First-principles data

C12H17NS2 (No. 4)
functional: HSE06 hybrid DFT
calculated VBM–CBM gap: 3.9 eV

Ti2Nb3Al3 (No. 47)
functional: r2SCAN meta-GGA
electronic density of states at the Fermi level N(E_F): 0.73 per eV per atom

Sc4Ru3Si (No. 123)
functional: r2SCAN meta-GGA
mean Sc Bader volume: 10.2 Å³
mean Ru Bader volume: 23.2 Å³
mean Si Bader volume: 22.4 Å³

ScPd2In7 (No. 139)
functional: r2SCAN meta-GGA
imaginary part of the interband dielectric function at 3 eV: 14
imaginary part of the interband dielectric function at 5 eV: 5.3

ScAuAl (No. 190)
functional: r2SCAN meta-GGA
mean Sc Bader volume: 11.2 Å³
mean Au Bader volume: 33.0 Å³
mean Al Bader volume: 11.0 Å³

Ti2MnGa2 (No. 127)
functional: r2SCAN meta-GGA
plasma frequency ω_p: 3.03 eV
square root of the mean-square Fermi velocity: 2.65 ×10⁵ m/s
ρ_0 × λ: 15.5 ×10⁻¹⁶ Ω m²
smallest intraband plasma frequency: 2.60 eV
max. plasma freq.: 3.73 eV
ρλ product along the best axis: 9.90 ×10⁻¹⁶ Ω m²

sillenite Bi12SiO20
functional: HSE06 hybrid DFT
calculated minimum direct band gap: 4.05 eV
calculated E_g^SOC: 3.39 eV
calculated SOC-corrected minimum direct gap: 3.47 eV
expt.: band gap = 3.4 eV (80 K, photocurrent excitation)

HfRh4Zn3 (No. 166)
functional: r2SCAN meta-GGA
hafnium 5d density of states at the Fermi energy per eV per hafnium atom: 0.24
rhodium 4d density of states at the Fermi energy per eV per rhodium atom: 0.51
zinc 3d density of states at the Fermi energy per eV per zinc atom: 0.014

Tl2HfI2Cl4 (C2/m)
functional: r2SCAN+rVV10 shifted to the HSE06 gap
static refractive index n(0): 2.14
high-frequency dielectric constant: 4.59
n(589 nm): 2.24
long-wavelength birefringence: 0.048
refractive-index anisotropy at 589 nm: 0.060
Abbe number: 16

BaAg4F12 (No. 229)
functional: r2SCAN meta-GGA
remark: metallic, and in good metals electrons carry most of the heat
B/G: 2.92
longitudinal sound velocity: 5.08 km s⁻¹
transverse sound velocity: 2.47 km s⁻¹
average sound velocity: 2.77 km s⁻¹
θ_Debye: 318 K
minimum lattice thermal conductivity: 0.83 W m⁻¹ K⁻¹

PbC10N2H8Br2 (C2/m)
functional: r2SCAN+rVV10
bulk elastic modulus: 18 GPa

CaCu4Si3 (No. 123)
functional: r2SCAN meta-GGA
shear modulus of elasticity: 51.6 GPa
Young's modulus: 134 GPa
Poisson's ratio ν: 0.30
volumetric mass density: 5.19 g/cm³
incompressibility K: 110 GPa
universal anisotropic index: 0.28

CaMgHgF6 (No. 102)
functional: r2SCAN + spin-orbit coupling
bandgap (r2SCAN, SOC included): 3.48 eV

KAsO2 (No. 57)
functional: r2SCAN meta-GGA
average net Bader charge per K atom: 0.86 e
average net Bader charge per As atom: 1.67 e
average net Bader charge per O atom: -1.27 e

Cs2PoO3 (No. 150)
functional: HSE06 hybrid DFT
calculated VBM–CBM gap: 4.4 eV

FrBH4 (No. 216)
functional: r2SCAN shifted to the HSE06 gap
photon energy hν at the 10 per micron onset of direct absorption: 7.06 eV
direct absorption coefficient at 589 nm: 0.00 per μm
photovoltaic efficiency limit of a 0.5 μm film from direct optical transitions: 0.0 %

CoSb(PO4)2 (No. 2)
functional: r2SCAN+U
largest local spin moment inside an integration sphere: 2.57 μB

CuSeF (Pmn21)
functional: r2SCAN meta-GGA
real relative permittivity (n² − k²) at 633 nm: -3.2
ε_2 at 633 nm: 11

Cu3Ga3Te4Se2 (No. 5)
functional: r2SCAN + spin-orbit coupling
spin splitting ΔE_VB: 2 meV
k-linear spin-splitting coefficient of the valence band: 0.21 eV Å
spin splitting of the conduction band: 5 meV
CB spin-splitting coefficient α: 0.48 eV Å

Ni2IrZn8 (Cmmm)
functional: r2SCAN meta-GGA
ΔH_f: -0.2 eV atom⁻¹

ScPoBr (Pmmn)
functional: r2SCAN+rVV10 shifted to the HSE06 gap
calculated absorption edge offset above E_g: 0.60 eV
photon energy hν at the 10 per micron onset of direct absorption: 2.16 eV
direct absorption coefficient at 589 nm: 8.2 per μm
photovoltaic efficiency limit of a 0.5 μm film from direct optical transitions: 15.4 %

NiRu2Ir3 (No. 11)
functional: r2SCAN meta-GGA
absorption cross section per unit volume of a small sphere in water from 400 to 700 nm: 6.6 μm²/μm³
absorption cross section per unit volume of a small sphere in water from 700 to 1350 nm: 1.6 μm²/μm³

SrCa2LaPd (P4/mmm)
functional: r2SCAN meta-GGA
remark: metallic, and in good metals electrons carry most of the heat
B/G: 1.81
longitudinal sound velocity: 3.76 km s⁻¹
transverse sound velocity: 2.12 km s⁻¹
average sound velocity: 2.36 km s⁻¹
θ_Debye: 207 K
minimum lattice thermal conductivity: 0.39 W m⁻¹ K⁻¹

BaCdOTe (No. 186)
functional: r2SCAN+rVV10
average net Bader charge per Ba atom: 1.51 e
average net Bader charge per Cd atom: 0.71 e
average net Bader charge per O atom: -1.35 e
average net Bader charge per Te atom: -0.86 e

CaZn(AsO4)F (No. 15)
functional: r2SCAN meta-GGA
main component V_zz of the EFG tensor at Ca: 5.16 ×10²¹ V/m²
quadrupole asymmetry parameter for calcium: 0.28
absolute value of eQV_zz/h at the calcium nucleus: 5.09 MHz
highest Ca NQR frequency: 1.08 MHz
main component V_zz of the EFG tensor at Zn: 2.57 ×10²¹ V/m²
quadrupole asymmetry parameter for zinc: 0.82

Cs3Mg2CdF9 (No. 164)
functional: r2SCAN meta-GGA
mean atomic volume: 16 Å³ per atom

Y3ZnAl3Si2 (No. 189)
functional: r2SCAN meta-GGA
ΔH_f: -0.6 eV atom⁻¹

Cu2NiSbS4 (No. 121)
functional: r2SCAN meta-GGA
Weiss constant θ: -86 K

Ni3Pb2Se2 shandite
functional: r2SCAN meta-GGA
imaginary part of the interband dielectric function at 0.5 eV: 55
imaginary part of the interband dielectric function at 0.75 eV: 37
imaginary part of the interband dielectric function at 1 eV: 25
imaginary part of the interband dielectric function at 1.25 eV: 20
imaginary part of the interband dielectric function at 1.5 eV: 19
imaginary part of the interband dielectric function at 2 eV: 19

ThCr2B6 (Immm)
functional: r2SCAN meta-GGA
spectral width of the hyperbolic regime: 0.00 eV
mean interband ε″ (800–2500 nm): 48

Cs2RbK2ReO6 (No. 12)
functional: r2SCAN shifted to the HSE06 gap
refractive index for 589 nm light polarised at an angle of 9° to the a-axis: 2.01
refractive index for 589 nm light polarised parallel to the b-axis: 2.02
index of refraction at 589 nm almost perpendicular to the ab-plane: 2.08

Nb2SiTe4 (No. 10)
functional: r2SCAN+rVV10
elastic stiffness C44: 5.2 GPa
elastic stiffness C55: 12.7 GPa
elastic stiffness C66: 65.3 GPa
elastic stiffness C15: -2.4 GPa
elastic stiffness C25: 1.9 GPa
elastic stiffness C35: -0.4 GPa